Simulation summary

monoclinic ordered Hg₀.₆Zn₀.₄Te in #8
functional: PET-OMat-S (machine-learned potential)
VRH shear modulus G: 16.11 GPa
Young's modulus (Voigt–Reuss–Hill average): 42.03 GPa
VRH Poisson's ratio: 0.304
longitudinal wave velocity of the polycrystalline aggregate: 2.913 km s⁻¹
transverse elastic wave velocity in the polycrystal: 1.546 km s⁻¹
elastic Debye temperature θD: 159.2 K

monoclinic ZnPb₃SSe₃ in #8, in the Pb₃CdSSe₃ lattice
functional: MACE-MPA-0 (machine-learned potential)
VRH shear modulus G: 14.31 GPa
Young's modulus (Voigt–Reuss–Hill average): 35.48 GPa
VRH Poisson's ratio: 0.240
longitudinal wave velocity of the polycrystalline aggregate: 2.416 km s⁻¹
transverse elastic wave velocity in the polycrystal: 1.413 km s⁻¹
elastic Debye temperature θD: 154.2 K

trigonal Al₃ScS₄F₄ in #156
functional: SevenNet-0+D3(BJ) (machine-learned potential)
VRH shear modulus G: 13.67 GPa
Young's modulus (Voigt–Reuss–Hill average): 35.53 GPa
C11: 64.65 GPa
C12: 26.44 GPa
C13: 15.52 GPa
C33: 36.31 GPa

cubic NbRb₂Cl₆ in #225, in the Rb₂NbBr₆ lattice
functional: PET-MAD-S 1.6 (machine-learned potential)
VRH shear modulus G: 3.69 GPa
Young's modulus (Voigt–Reuss–Hill average): 8.61 GPa
C11: 8.93 GPa
C12: 1.98 GPa
C44: 3.84 GPa
VRH Poisson's ratio: 0.166

monoclinic HgLi₂SiS₃Se in #9
functional: PET-OMat-S (machine-learned potential)
VRH shear modulus G: 16.62 GPa
Young's modulus (Voigt–Reuss–Hill average): 43.29 GPa
highest Γ-point phonon frequency of the simulation cell: 542.9 1/cm
E_rel (reference: Cm ordering, 67% unlike pairs): 7.144 meV atom⁻¹
VRH Poisson's ratio: 0.303
longitudinal wave velocity of the polycrystalline aggregate: 3.889 km s⁻¹

RbCuInF6 in P-31m
functional: SevenNet-0 (machine-learned potential)
VRH shear modulus G: 7.19 GPa
Young's modulus (Voigt–Reuss–Hill average): 19.51 GPa
highest Γ-point phonon frequency of the simulation cell: 399.0 1/cm
ΔE vs. P312 order: 77.59 meV atom⁻¹
VRH Poisson's ratio: 0.356
longitudinal wave velocity of the polycrystalline aggregate: 2.954 km s⁻¹

TaCr2 in Fd-3m
functional: PET-OMat-S (machine-learned potential)
VRH shear modulus G: 74.82 GPa
Young's modulus (Voigt–Reuss–Hill average): 203.2 GPa
C11: 330.5 GPa
C12: 192.6 GPa
C44: 79.01 GPa
VRH Poisson's ratio: 0.358

sillenite ZrBi₁₂O₂₀
functional: MACE-MPA-0 (machine-learned potential)
VRH shear modulus G: 13.50 GPa
Young's modulus (Voigt–Reuss–Hill average): 36.56 GPa
C11: 94.96 GPa
C12: 15.17 GPa
C44: 5.17 GPa
VRH Poisson's ratio: 0.354

orthorhombic SnMgPSb in #24
functional: PET-OMat-S (machine-learned potential)
VRH shear modulus G: 20.29 GPa
Young's modulus (Voigt–Reuss–Hill average): 52.35 GPa
VRH Poisson's ratio: 0.290
longitudinal wave velocity of the polycrystalline aggregate: 4.106 km s⁻¹
transverse elastic wave velocity in the polycrystal: 2.233 km s⁻¹
elastic Debye temperature θD: 238.2 K

tetragonal Co₂PtGe₂ in #127
functional: MACE-MPA-0 (machine-learned potential)
VRH shear modulus G: 26.19 GPa
Young's modulus (Voigt–Reuss–Hill average): 74.68 GPa
C11: 212.9 GPa
C12: 208.0 GPa
C13: 106.9 GPa
C33: 249.2 GPa

trigonal BS in #164
functional: PBEsol+D3
VRH shear modulus G: 43.73 GPa
Young's modulus (Voigt–Reuss–Hill average): 106.5 GPa
C11: 314.7 GPa
C12: 38.93 GPa
C13: 11.43 GPa

tetragonal SnTiBa₂O₆ in #123
functional: rigid-ion Morse (force field)
VRH shear modulus G: 91.55 GPa
Young's modulus (Voigt–Reuss–Hill average): 230.1 GPa
C11: 246.7 GPa
C12: 109.7 GPa
C13: 113.5 GPa
C33: 253.3 GPa

rhombohedral RuLiS₃ in #148
functional: SevenNet-l3i5 (machine-learned potential)
VRH shear modulus G: 15.94 GPa
Young's modulus (Voigt–Reuss–Hill average): 42.98 GPa
C11: 95.51 GPa
C12: 57.14 GPa
C13: 34.39 GPa
C33: 41.45 GPa

hexagonal Ni₇Pt in #187
functional: DFT-PBEsol
VRH shear modulus G: 84.11 GPa
Young's modulus (Voigt–Reuss–Hill average): 225.2 GPa
C11: 372.8 GPa
C12: 173.9 GPa
C13: 155.2 GPa
C33: 384.5 GPa

tetragonal AgPt₂ in #139
functional: EAM (force field)
VRH shear modulus G: 51.06 GPa
Young's modulus (Voigt–Reuss–Hill average): 140.0 GPa
C11: 323.8 GPa
C12: 146.6 GPa
C13: 155.7 GPa
C33: 173.0 GPa

orthorhombic RuCrV₆ in #65
functional: SevenNet-l3i5 (machine-learned potential)
VRH shear modulus G: 54.40 GPa
Young's modulus (Voigt–Reuss–Hill average): 149.8 GPa
VRH Poisson's ratio: 0.377
longitudinal wave velocity of the polycrystalline aggregate: 6.184 km s⁻¹
transverse elastic wave velocity in the polycrystal: 2.750 km s⁻¹
elastic Debye temperature θD: 390.6 K